added fluorine atom in amorphous W<sub>36</sub>Si<sub>14</sub>N<sub>50</sub>, mean over cells, without zero-point energy by PBEsol on rescaled r2SCAN geometries (remark: not checked against measurements; the glass itself settled at a site, which makes this unsure; a most stable site has a host atom moved to another place, and a lower one may have been missed; a cell of the glass isn't fully settled; the settled glass's own saddles weren't calculated, which makes the barrier unsure; an unconverged hop may be higher; for H in metallic glasses such barriers are mostly above the measured ones; a learned potential made the glass) → E<sub>a</sub>,diff 3.33 eV
6-cation-layer rutile (P42/mnm) SnO<sub>2</sub>(110) slab in vacuum, 2×1 cell, bare, doped with 1 Ti for Sn per 43 Å² cell, dopants in the middle layers by r2SCAN+rVV10 (remark: not checked against measurements; the k-mesh can miss a band edge) → ionization energy of the surface with the higher vacuum level 7.80 eV, ionization potential (IP) at the face with the lower vacuum level 7.69 eV, E<sub>EA</sub> on the high-vacuum-level side of the film 6.40 eV, electron affinity relative to the lower of the film's two vacuum levels 6.29 eV, computed E<sub>g</sub> (counting any surface states) 1.40 eV
AlSb (F-43m), Re on Al's site by DD-RSH-CAM → ZPL energy for hole capture by the -1 charge state 1.40 eV, relaxation energy E<sub>rel</sub> (hole capture, initial charge -1) 0.20 eV, avg. phonon energy (h⁺ capture at q = -1) 23 meV, lower bound on the Huang–Rhys factor S for hole capture in charge state -1 8.7, classical hole capture barrier from the configuration coordinate diagram (initial charge -1) 1.76 eV, PL peak position for radiative hole capture by the -1 charge state 1.19 eV
zinc-blende GaP (F-43m), Al<sub>i</sub>, charge +1, no free-carrier scattering, 1e20 defects/cm³ by r2SCAN + T-matrix and Boltzmann transport (remark: this method missed its lab check on dopants that give free carriers; the defect's scattering is probably a little low; may not be converged in the phonon mesh) → relative reduction in κ<sub>ph</sub> (300 K) 68 %, defect-induced thermal resistivity at 300 K 21 m K/kW
COOH on Rh(111) in the presence of preadsorbed Cp (1.3 × 10¹⁴ cm⁻²), 1.57 nm² cell by rev-vdW-DF2 → sum of net atomic Bader charges over the adsorbate -0.32 e, work function change upon adsorption, ΔΦ 0.12 eV, ω<sub>max</sub> of the adsorbate (harmonic) 3518 cm⁻¹
NiSi (Pnma), P<sub>i</sub>, P takes a site of Si and pushes that atom out, under 1 bar of P2, if no compound forms by RPBE on rescaled r2SCAN geometries (remark: not checked against measurements; the lowest interstitial has a host atom off its site, which may take a high barrier to reach; in the undisturbed crystal it would dissolve less, bind to vacancies much more strongly and perhaps move faster) → log10 of the equilibrium concentration of dissolved P in atoms per host atom at 100 °C -30.5, log10 of the equilibrium concentration of dissolved P in atoms per host atom at 400 °C -18.9, log10 of the equilibrium concentration of dissolved P in atoms per host atom at 800 °C -13.5
amorphous In-Zn-O with In:Zn = 1:2, O atom (bonded to 2 In and 2 Zn; 3.95 Å from the defect) at an O vacancy holding one H (charge +1; as H on metal; the missing O was bonded to 3 In and 2 Zn; nearest metals Zn at 1.9 Å, In at 2.1 Å, In at 2.5 Å, In at 2.7 Å and Zn at 2.7 Å) by LAK on r2SCAN geometries (remark: such values missed their lab check; a learned potential made the glass) → oxygen-17 quadrupolar coupling C_Q -3.12 MHz
beta-Ga<sub>2</sub>O<sub>3</sub>, Ca<sub>Ga</sub>-Al<sub>Ga</sub>, charge 0, spin 1/2, on the Ga site with 6 O at a mean 2.00 Å and the Ga site with 6 O at a mean 2.00 Å, about C1 symmetry, nucleus: Ca with 6 O at 2.14 to 2.32 Å, part of the defect, 2.32 Å from the atom with the most spin by PBEsol on HSE06 geometries → ⁴³Ca nuclear quadrupole coupling constant -3.75 MHz, Voronoi spin population of the atom -0.003 electrons